compound & symmetry & case & method & remark & result \\
\hline
(0001)-oriented β-Si$_{3}$N$_{4}$ capped with Cl and NH at respective areal densities of 6.0 and 6.0 per nm² & - & etch step (*N)2(*NH)SiCl + HF(g) + NH3(g) → (*N)2SiClF + *NH2 + NH3(g) (HF breaking the Si-N back bond (to *NH), with NH3 as the proton's relay), cell area 1.50 nm² & r2SCAN+rVV10 & other bonds change too; the path runs on past a lower adduct & ZPE correction to the reaction energy (separated reactants → separated products) 0.13 eV \\
gas-phase Ti(CH$_{3}$)Cl$_{3}$ + Al(C$_{2}$H$_{5}$)$_{3}$ ligand-exchange product complex before dissociation into Ti(C$_{2}$H$_{5}$)Cl$_{3}$ and Al(C$_{2}$H$_{5}$)$_{2}$(CH$_{3}$) & - & calculated as a singlet & PBE0-D3(BJ)//ωB97X-D3(BJ) & not checked against measurements & ΔH(298 K) relative to separated reactants -49.3 kJ mol⁻¹ \\
Ge & - & vacancy–H defect pair (V$_{\mathrm{Ge}}$–H$_{\mathrm{i}}$), at the measured lattice, charge -2, spin 1/2, about Cs symmetry, nucleus: Ge with 4 Ge at 2.45 to 2.46 Å, 4.31 Å from the atom with the most spin, mean of 2 alike & r2SCAN on HSE06 geometries & probably depends on the cell's size; sensitive to the k-mesh & net unpaired spin inside the atomic Voronoi polyhedron 0.017 electrons \\
AlN & - & C–Li defect pair (C$_{\mathrm{N}}$–Li$_{\mathrm{Al}}$), charge -2, spin 1/2, about C3v symmetry, nucleus: Al with 4 N at 1.90 to 1.94 Å, 2.8 Å from the atom with the most spin & DD-PBE0 on HSE06 geometries & - & ²⁷Al nuclear quadrupole coupling constant (NQCC) 5.28 MHz; net unpaired spin inside the atomic Voronoi polyhedron 0.012 electrons \\
reactant complex of the gas-phase ligand exchange Ru(CH3)Cp(CO)2 + AlCl3 → Ru(CH3)Cl(CO)2 + AlCpCl2 & - & calculated as a singlet & ωB97X-D3(BJ) & - & ΔS(298 K, 1 bar) relative to separated reactants -169.7 J/(mol K); length of the extra oxygen-aluminum bond connecting the two reaction partners 1.97 angstrom; O–Al Mayer BO (additional inter-reactant bond) 0.49; Hirshfeld partial charge summed over the first reactant's atoms 0.27 e \\
uncovered (110) face of tantalum & - & Cl atom (in BCl2; bonded to B, and to 3 Ta of the surface) of the adsorbed product of the step BCl3 → BCl2* + Cl*, coverage 0.81 × 10¹⁴ cm⁻² & PBEsol ΔSCF on r2SCAN+rVV10 geometries & not checked against measurements; the product may have lower forms & ΔBE(Cl 2p3/2) vs. Cl bonded to B in BCl$_{3}$(g) (adsorbate-free surface work function Φ added) -1.77 eV \\
AlH$_{3}$I* → AlH$_{3}$* + I*, Al/Cu-terminated η2-CuAl(001), axes b < c < a & - & - & r2SCAN+rVV10//rev-vdW-DF2 & this method puts whole depositions too far uphill & energy of reaction with all species adsorbed separately 0.13 eV \\
O at the [001] Σ13 (510) symmetric tilt grain boundary in bcc W & - & A = 0.77 nm² per solute & PBEsol & only its sign in r2SCAN was checked against measurements; the fracture surfaces are metastable & Rice-Wang change in work of separation per solute atom, solute at its most stable site on either fracture surface (negative if embrittling) -2.01 eV \\
HfZrO$_{4}$ & Pc & F–N defect pair (F$_{\mathrm{O}}$–N$_{\mathrm{O}}$), polar orthorhombic phase, Hf and Zr in alternate (001) planes, charge -1, spin 1/2, on the O site with 1 Hf and 2 Zr at a mean 2.11 Å and the O site with 2 Hf and 2 Zr at a mean 2.19 Å, about C1 symmetry, nucleus: Zr with 6 O at 2.11 to 2.41 Å and 1 F at 2.17 Å, with the most spin & DD-PBE0 on HSE06 geometries & hardly checked against measurements for such a metal; much of the isotropic part may be the PAW potential's error; the isotropic part is numerically unsure by about 3 MHz; the orbital term is left out, and may be large; the isotropic part lacks core polarization & isotropic ⁹¹Zr HFCC 84.0 MHz \\
amorphous Ga-Zn-O with Ga:Zn = 1:5 & - & Zn atom (bonded to 4 O; 3.55 Å from the defect) at an O vacancy (charge +2; the missing O was bonded to 1 Ga and 2 Zn; nearest metals Ga at 1.8 Å, Zn at 2.1 Å, Zn at 2.5 Å, Zn at 3.2 Å and Zn at 3.6 Å) & r²SCAN & not checked against measurements; a learned potential made the glass; without the cell's charged background, about 0.2 eV higher per unit of positive charge; with the core hole its sign may differ & initial-state Zn 1s core-level shift (CLS) from the mean Zn binding energy in the defect-free film 0.44 eV; Zn 1s binding energy shift in the initial-state approximation, relative to the same atom without the defect 0.11 eV \\
cleavage of N$_{2}$O* into N$_{2}$* and O* on the (0001) face of ruthenium predosed with 1.9 chd per square nanometre & - & 1.59 nm² cell, chd: 1,3-cyclohexadiene & optB88-vdW//rev-vdW-DF2 & the same calculation in rev-vdW-DF2 missed its lab check on clean surfaces' barriers; the clean surface's value is doubtful; the clean surface's cell may differ in width & transition-state energy relative to that on the clean surface, both referenced to the gas phase -0.25 eV \\
amorphous Ga-Zn-O with Ga:Zn = 1:1 & - & O atom (neighbours Ga at 1.85 Å (which has 4 O), Ga at 1.86 Å (5 O), Zn at 2.00 Å (4 O); 1.65 Å from the defect) at an O vacancy (charge +2; the missing O was bonded to 2 Ga and 1 Zn; nearest metals Zn at 1.8 Å, Ga at 2.0 Å, Ga at 2.4 Å, Ga at 3.0 Å and Zn at 3.2 Å) & r2SCAN with half a core hole & such values missed their lab check; a learned potential made the glass & ΔE$_{onset}$ (O K-edge XAS, relative to the same atom without the defect) 0.12 eV; change in oxygen K-edge X-ray absorption centroid energy from that of the same atom without the defect 0.00 eV \\
ZnO with 8.33% of anion sites occupied by S, in the layered hexagonal form held flat & - & variable-cell relaxation to zero stress, Zn$_{48}$O$_{44}$S$_{4}$ supercell & r2SCAN+rVV10 & - & average effective coordination number of Zn 4.0; mean bond length around Zn 2.026 angstrom; average effective coordination number of O 4.0; mean bond length around O 2.011 angstrom; average effective coordination number of S 5.0; mean bond length around S 2.281 angstrom \\
amorphous SiO2 of low density & - & reaction Si-O + HCl → Si-Cl + H-O of one molecule with one Si-O bond, at one 1.63 Å bond picked as typical, with the attacked Si bonded to 4 O, and the leaving O to 2 Si at an angle of 127° to the bond & PBE0-D3(BJ) on r2SCAN+rVV10 geometries & the same calculation in r2SCAN+rVV10 missed its lab check on reaction energies; the glass is a bond-switching model & ΔE$_{r}$ with respect to the isolated gas molecule and the empty glass host (exothermic if < 0) 1.02 eV \\
reaction Ir(cod)(Cp)* → Ir(cyclo[CCHCHCHCH])(cod)* + H* on Ir(111) precovered with 7.4 O per nm² & - & 1.61 nm² cell, cod: 1,5-cyclooctadiene & harmonic transition-state theory on optB88-vdW//rev-vdW-DF2 & the same calculation in rev-vdW-DF2 missed its lab check on clean surfaces' barriers; the barrier may be too high, as the path starts above the reactants' lowest state; may be too fast, as any rise to the separated fragments isn't counted & log10 of the forward rate coefficient in s⁻¹ at 200 °C 4.7; log10 of the forward rate coefficient in s⁻¹ at 300 °C 6.2; log10 of the forward rate coefficient in s⁻¹ at 400 °C 7.3 \\
YAG (Y3Al5O12) & Ia-3d & interstitial Co & HSE06 & this charge state isn't settled & d$_{NN}$(Co–O) at q = +3 1.71 angstrom; d$_{NN}$(Co–O) at q = +2 1.84 angstrom; d$_{NN}$(Co–O) at q = +1 1.84 angstrom; d$_{NN}$(Co–O) at q = 0 1.82 angstrom \\